Calculated properties

Calculations on Ba3Cd3SbAs2H3 in R3 (on the lattice of Ba3Mg3SbAs2H3) with HSE06 yield a calculated direct band gap of 1.849 eV.

With r²SCAN0, we obtain for Cd3Se2Te in P3m1 a calculated direct band gap of 1.901 eV.